First-principles data

Formula & Symmetry & Case & Method & Result \\
\hline
WSiC2 & P3m1 & - & PET-MAD-S 1.6 (machine-learned potential) & lowest optical-branch frequency at the BZ center (negative for an imaginary mode) 57.02 cm^-1 \\
ordered Hg0.75Zn0.25Te & P-4m2, No. 115 & - & PET-OMAD-S (machine-learned potential) & lowest optical-branch frequency at the BZ center (negative for an imaginary mode) 13.47 cm^-1 \\
CaTiO3 & Pm-3m, No. 221 & in the unit cell of SrTiO3 & MACE-MPA-0 (machine-learned potential) & lowest optical-branch frequency at the BZ center (negative for an imaginary mode) -163.4 cm^-1 \\
tetragonal LaOF & P4/nmm, No. 129 & - & GGA-PBE & lowest optical-branch frequency at the BZ center (negative for an imaginary mode) -59.83 cm^-1; direction-averaged optical dielectric constant 3.610; directionally averaged long-wavelength refractive index 1.900; Δn (ne − no) -0.097 \\
Ba2HfPbO6 & P4/mmm, No. 123 & - & MACE-MPA-0 (machine-learned potential) & lowest optical-branch frequency at the BZ center (negative for an imaginary mode) 68.49 cm^-1 \\
Bi2FeAlO6 & Fm-3m, No. 225 & - & PET-OMat-S (machine-learned potential) & lowest optical-branch frequency at the BZ center (negative for an imaginary mode) -257.8 cm^-1 \\
InAlPAs & R3m & on the lattice of InGaPAs & PET-OMat-S (machine-learned potential) & lowest optical-branch frequency at the BZ center (negative for an imaginary mode) 68.70 cm^-1 \\
InS & P-6m2, No. 187 & (0001) biaxial strain, ε∥ = +3%, ε⊥ = 0 & DFT-LDA & lowest optical-branch frequency at the BZ center (negative for an imaginary mode) 20.43 cm^-1 \\
ordered Sn0.5Ge0.5Te & R3m, No. 160 & - & GGA-PBE & lowest optical-branch frequency at the BZ center (negative for an imaginary mode) 56.12 cm^-1 \\
PtPdGeSi & P2_1, No. 4 & - & PET-OMat-S (machine-learned potential) & lowest optical-branch frequency at the BZ center (negative for an imaginary mode) 52.54 cm^-1 \\
GaInAsBi & R3m & - & PET-MAD-S 1.6 (machine-learned potential) & lowest optical-branch frequency at the BZ center (negative for an imaginary mode) 41.76 cm^-1 \\
SbGa3PAs3 & Pm, No. 6 & - & GFN1-xTB (tight binding) & lowest optical-branch frequency at the BZ center (negative for an imaginary mode) 32.65 cm^-1 \\
InGa2N3 & I-4m2, No. 119 & - & GFN1-xTB (tight binding) & lowest optical-branch frequency at the BZ center (negative for an imaginary mode) 89.19 cm^-1 \\
Pt3Al & Pm-3m, No. 221 & - & GGA-PBE & lowest optical-branch frequency at the BZ center (negative for an imaginary mode) 93.82 cm^-1 \\
Fe2PtNi9 & Cmmm, No. 65 & - & EAM (force field) & lowest optical-branch frequency at the BZ center (negative for an imaginary mode) 69.10 cm^-1 \\
chalcopyrite CuGaSe2 & - & under 3 GPa pressure & GGA-PBE & lowest optical-branch frequency at the BZ center (negative for an imaginary mode) 58.31 cm^-1 \\
ordered W0.5Mo0.5S2 & P-6m2, No. 187 & biaxial ε∥ = +2.25%, (0001) plane & optB88-vdW & lowest optical-branch frequency at the BZ center (negative for an imaginary mode) 27.54 cm^-1 \\
NiAuIn & P6_3/mmc, No. 194 & - & PET-OMat-S (machine-learned potential) & lowest optical-branch frequency at the BZ center (negative for an imaginary mode) -40.29 cm^-1 \\
Ba2IrO4 & I4/mmm, No. 139 & ε_[100] = +3%, uniaxial & DFT-LDA & lowest optical-branch frequency at the BZ center (negative for an imaginary mode) 97.29 cm^-1 \\
CeRhHg2In3 & P-4m2, No. 115 & - & MACE-MPA-0 (machine-learned potential) & lowest optical-branch frequency at the BZ center (negative for an imaginary mode) 44.79 cm^-1 \\
BaNbMnSb2 & I-4m2, No. 119 & - & SevenNet-0 (machine-learned potential) & lowest optical-branch frequency at the BZ center (negative for an imaginary mode) 35.00 cm^-1 \\
Li2MnCo3O8 & R3m, No. 160 & - & PET-OMat-S (machine-learned potential) & lowest optical-branch frequency at the BZ center (negative for an imaginary mode) 189.0 cm^-1 \\
In3Ga2Al2P7 & R3m, No. 160 & - & PET-OMat-S (machine-learned potential) & lowest optical-branch frequency at the BZ center (negative for an imaginary mode) 35.17 cm^-1 \\
SnHfO4 & Cmmm & on the lattice of SnGeO4 & PET-OMat-S+D3(BJ) (machine-learned potential) & lowest optical-branch frequency at the BZ center (negative for an imaginary mode) -162.2 cm^-1 \\
Au4OS & P-43m, No. 215 & - & MACE-MPA-0 (machine-learned potential) & lowest optical-branch frequency at the BZ center (negative for an imaginary mode) 35.89 cm^-1 \\
GaAs & - & biaxial ε∥ = -0.75%, (110) plane & GFN1-xTB (tight binding) & lowest optical-branch frequency at the BZ center (negative for an imaginary mode) 214.1 cm^-1 \\
ordered Ca0.5Sr0.5TiO3 & Amm2, No. 38 & - & GGA-PBE & lowest optical-branch frequency at the BZ center (negative for an imaginary mode) 77.03 cm^-1; direction-averaged optical dielectric constant 5.443; directionally averaged long-wavelength refractive index 2.333 \\
Ba3ZrHf2O9 & P4/mmm & +1% biaxial strain in the (001) plane & GGA-PBEsol & lowest optical-branch frequency at the BZ center (negative for an imaginary mode) 62.48 cm^-1; direction-averaged optical dielectric constant 4.791; directionally averaged long-wavelength refractive index 2.189; Δn (ne − no) 0.003 \\
SrFeSO2 & P4/mmm, No. 123 & - & PET-OMat-S (machine-learned potential) & lowest optical-branch frequency at the BZ center (negative for an imaginary mode) -120.4 cm^-1 \\
breithauptite (NiSb) & - & ε_[0001] = +2%, uniaxial & r2SCAN meta-GGA & lowest optical-branch frequency at the BZ center (negative for an imaginary mode) 132.6 cm^-1 \\
Co3GaN & Pm-3m & - & PET-OMat-S (machine-learned potential) & lowest optical-branch frequency at the BZ center (negative for an imaginary mode) 120.5 cm^-1 \\
Mg4Sn3SiAs8 & P3m1 & - & GGA-PBE & lowest optical-branch frequency at the BZ center (negative for an imaginary mode) 31.98 cm^-1 \\